DFT results

formula, symmetry, case, functional, remark, result
HgSbAs, "P3m1, no. 156", -, HSE12s, -, electronic DOS in a window of about ±0.2 eV centered on the Fermi energy 0.249 states/eV per atom
Ru₇Ni₃, "P6̄m2, no. 187", -, SOGGA, -, electronic DOS in a window of about ±0.2 eV centered on the Fermi energy 1.076 states/eV per atom
TaS₂, "R3̄m, no. 166", "-3% [112̄0] uniaxial strain, lateral dimensions fixed", BEEF-vdW, -, electronic DOS in a window of about ±0.2 eV centered on the Fermi energy 0.497 states/eV per atom; average Fermi velocity 5.180 10⁵ m/s; E_strain 9.576 meV per atom; applied uniaxial stress (σ > 0 for tension) -4.888 GPa
PbTiS₃, "Pm3̄m, no. 221", -, TPSS, -, electronic DOS in a window of about ±0.2 eV centered on the Fermi energy 0.291 states/eV per atom
Co₃NiGa₂, "P3̄m1, no. 164", -, r²SCAN, -, electronic DOS in a window of about ±0.2 eV centered on the Fermi energy 0.565 states/eV per atom; spin polarization near the Fermi level -24.04 %; maximum atom-resolved spin moment 1.212 Bohr magnetons
W6PtRh, P4/mmm, +1% uniaxial strain along [001], r²SCAN, -, electronic DOS in a window of about ±0.2 eV centered on the Fermi energy 0.842 states/eV per atom; E_strain 0.688 meV per atom; applied uniaxial stress (σ > 0 for tension) 1.663 GPa
Sc₃RuCoGa₄, "P6̄, no. 174", "biaxial ε_∥ = -0.8%, (0001) plane", r²SCAN, -, electronic DOS in a window of about ±0.2 eV centered on the Fermi energy 0.549 states/eV per atom; E_strain 1.313 meV per atom; half-trace of the in-plane stress tensor (compression negative) -1.490 GPa
ScAuSn, P-62m, -, AM05, -, electronic DOS in a window of about ±0.2 eV centered on the Fermi energy 0.565 states/eV per atom
TiMoAs₂, "Pmc2₁, no. 26", uniaxial [001] strain of -2%, SOGGA, -, electronic DOS in a window of about ±0.2 eV centered on the Fermi energy 0.386 states/eV per atom; E_strain 4.018 meV per atom; applied uniaxial stress (σ > 0 for tension) -3.972 GPa
Fe₄IrAl₅, "P4/mmm, no. 123", "+1.6% biaxial strain in (001), no Poisson relaxation", MGGAC, -, electronic DOS in a window of about ±0.2 eV centered on the Fermi energy 0.662 states/eV per atom; spin polarization near the Fermi level -55.67 %; maximum atom-resolved spin moment 2.342 Bohr magnetons
Ni₂CuSe₆, "C2/m, no. 12", -, vdW-DF3-opt2, -, electronic DOS in a window of about ±0.2 eV centered on the Fermi energy 0.540 states/eV per atom
Co₂Ag, "I4/mmm, no. 139", -, r²SCAN, doubtful: it relaxed to a cell whose proportions differ from the given one's by over 8%, electronic DOS in a window of about ±0.2 eV centered on the Fermi energy 0.638 states/eV per atom; average Fermi velocity 4.450 10⁵ m/s; spin polarization near the Fermi level -60.33 %; Voigt–Reuss–Hill shear modulus 50.38 GPa; Hill-averaged Young's modulus 135.2 GPa; C11 197.2 GPa
Re₃Se₂Te₄, "P6̄m2, no. 187", -, v2-sregTM, -, electronic DOS in a window of about ±0.2 eV centered on the Fermi energy 0.668 states/eV per atom; spin polarization near the Fermi level 46.50 %; maximum atom-resolved spin moment 0.825 Bohr magnetons
Co₃Pd₅, "P4/mmm, no. 123", "+3% biaxial strain in (001), no Poisson relaxation", PBEsol, -, "electronic DOS in a window of about ±0.2 eV centered on the Fermi energy 1.177 states/eV per atom; spin polarization near the Fermi level -74.76 %; maximum atom-resolved spin moment 2.036 Bohr magnetons; E_MCA (positive: easy axis, negative: easy plane) -0.084 meV per atom; MCA energy density (+ easy axis, − easy plane) -0.959 MJ/m³; m_L (most magnetic element) 0.113 Bohr magnetons"
Sn₂Te₃, "R3̄m, no. 166", "biaxial ε_∥ = +3%, (0001) plane", LDA, -, electronic DOS in a window of about ±0.2 eV centered on the Fermi energy 0.431 states/eV per atom; half-trace of the in-plane stress tensor (compression negative) 1.108 GPa
Sc₄RhAg₃, "P4/mmm, no. 123", -, PBEsol, -, electronic DOS in a window of about ±0.2 eV centered on the Fermi energy 0.876 states/eV per atom